Computed values

TiCo4Ni4 [I4/mmm] / DFT (PBEsol) / net spin moment: 0.74 μB per atom
CrCoP2 [Pmc21] / r2SCAN meta-GGA / net spin moment: 0.29 μB per atom
PaCl4 [I41/amd], (001) surface, 13.1 Å film / mTASK / net spin moment: 0.20 μB per atom
Ni3PdCo [Cm] / GAM / net spin moment: 0.83 μB per atom
Co3Si (100) surface [I4/mmm], 7.1 Å film / optB86b-vdW / net spin moment: 0.79 μB per atom
CuRuBr6 [C2/m], sheet, 1 layer / DFT-LDA / net spin moment: 0.21 μB per atom
ZnNdAsO (100) surface [P4/nmm], 4.0 Å film / HSE06 hybrid DFT (remark: doubtful: the run may have ended in a false, metastable or unconverged electronic or spin state) / net spin moment: 0.75 μB per atom
CeTeCl, (001)-oriented slab, about 8 Å thick, with Se for the outermost Te / LDA (VWN) / net spin moment: 0.33 μB per atom
NpO2 (311) surface [Fm-3m], 8.0 Å film / r2SCAN meta-GGA (remark: doubtful: the cell isn't fully relaxed) / net spin moment: 1.00 μB per atom
MnMoTa2 (110) surface [P4/mmm], 4.4 Å film / HSE06 hybrid DFT / net spin moment: 0.75 μB per atom
Mn3MoCrV [I4/mmm] / TM (remark: doubtful) / net spin moment: 0.35 μB per atom
VBa2O4 (001) surface [I4/mmm], 13.3 Å film / DFT (PBEsol) / net spin moment: 0.10 μB per atom
Pt2Fe (001) surface [I41/amd], 5.7 Å film / r2SCAN meta-GGA / net spin moment: 1.37 μB per atom
NiPt3 (11-20) surface [R-3m], 8.2 Å film / HSE06 hybrid DFT / net spin moment: 0.65 μB per atom
FePt2Ni8 [C2/m] / HISS (remark: doubtful: the cells may be in different spin or electronic states, so their differences needn't come from the stated change) / net spin moment: 0.91 μB per atom
Sn2VS5Se [Cm] / vdW-DF / net spin moment: 0.11 μB per atom